First-principles data

[PET-OMat-S (machine-learned potential)] Cu3Au-type PtCu3, neutral copper on the platinum site, 32-atom cell, Cu-rich growth conditions: formation energy = 0.0 eV
[PBEsol] galena (PbS), neutral sulfur vacancy, 32-atom cell, S-rich growth conditions (remark: doubtful: it includes the strain energy of another functional's geometry): formation energy = 2.3 eV
[r²SCAN] ordered Ge0.375Si0.625 [Cm], neutral germanium vacancy (site 3 of 3), 32-atom cell, Ge-rich growth conditions (remark: doubtful: it includes the strain energy of another functional's geometry): formation energy = 4.1 eV
[LDA] Mg3ZnN [R-3m], neutral carbon at an interstitial site, 40-atom cell, μi = μi(pure element) (remark: doubtful: it includes the strain energy of another functional's geometry): formation energy = 1.8 eV
[LDA] WN [P3m1], neutral W vacancy, 36-atom cell, N-rich (remark: doubtful: it includes the strain energy of another functional's geometry): formation energy = 1.5 eV
[PBEsol] Ge, neutral interstitial germanium, 32-atom cell, μi = μi(pure element): formation energy = 3.3 eV
[r²SCAN] cubic perovskite KTaO3, neutral tantalum vacancy, 35-atom cell, μi = μi(pure element): formation energy = 19.6 eV
[SevenNet-l3i5 (machine-learned potential)] ordered Mg0.75Zn0.25O [Pm-3m], neutral zinc on the magnesium site, 32-atom cell, μi = μi(pure element): formation energy = 2.8 eV
[PBEsol] tetragonal PbTiO3 [P4mm], neutral oxygen vacancy (1-fold site), 30-atom cell, μi = μi(pure element): formation energy = 5.0 eV
[PET-OMat-S (machine-learned potential)] Li4Ag2InBi [R3m], neutral Ag vacancy (next to 1 Bi, 3 In and 10 Li), 32-atom cell, from the pure elements: formation energy = 0.9 eV
[MACE-MPA-0 (machine-learned potential)] cubic antiperovskite Na3OCl, neutral lithium at an interstitial site, 40-atom cell, μi = μi(pure element): formation energy = 1.5 eV
[revPBE+D3(BJ)] NiAs-type AlAs [P6_3/mmc], neutral aluminum vacancy, 72-atom cell, As-rich growth conditions (remark: doubtful: it includes the strain energy of another functional's geometry): formation energy = 1.5 eV
[PBE+D3(BJ)] InS [P-6m2], neutral sulfur on the indium site (site 1 of 2), 32-atom cell, In-rich growth conditions: formation energy = 3.7 eV
[MACE-MPA-0 (machine-learned potential)] NiCo2S4 [I4_1/amd], neutral sulfur vacancy, 28-atom cell, μi = μi(pure element): formation energy = 2.0 eV
[PBEsol] TiSiC2 [R3m], neutral O interstitial, 28-atom cell, from the pure elements: formation energy = -1.4 eV
[PBEsol] ordered Hf0.25Ti0.75O2 [Cmmm], neutral titanium vacancy (site 2 of 2), 24-atom cell, μi = μi(pure element): formation energy = 15.5 eV
[r²SCAN] SnGeSi10 [Cm], neutral interstitial germanium, 36-atom cell, μi = μi(pure element) (remark: doubtful): formation energy = 4.0 eV
[optB88-vdW] Hf3S4Se2 [P3m1], neutral selenium vacancy (site 1 of 2), 36-atom cell, μi = μi(pure element) (remark: doubtful: it includes the strain energy of another functional's geometry): formation energy = 3.6 eV
[PET-OMAD-S (machine-learned potential)] W4Mo3 [I4/mmm], neutral tungsten vacancy (next to 8 Mo), 35-atom cell, W-rich growth conditions: formation energy = 3.2 eV
[r2SCAN+rVV10] Hf2TiC3 [P-3m1], neutral oxygen at an interstitial site, 24-atom cell, μi = μi(pure element) (remark: doubtful: it includes the strain energy of another functional's geometry): formation energy = 0.9 eV
[r²SCAN] Th2SiGeO8 [I-4m2], neutral interstitial oxygen, 48-atom cell, μi = μi(pure element): formation energy = 1.5 eV
[MACE-MPA-0 (machine-learned potential)] ordered In0.25Al0.75As [Amm2], neutral arsenic vacancy (next to 4 Al), 32-atom cell, μi = μi(pure element): formation energy = 3.7 eV
[r2SCAN+D3(BJ)] ordered GaP0.75As0.25 [Amm2], neutral interstitial phosphorus, 32-atom cell, μi = μi(pure element) (remark: doubtful: it includes the strain energy of another functional's geometry): formation energy = 3.7 eV
[r²SCAN] Ti2CN [P-1], neutral titanium vacancy (next to 4 C and 2 N), 32-atom cell, μi = μi(pure element) (remark: doubtful: it includes the strain energy of another functional's geometry): formation energy = 6.1 eV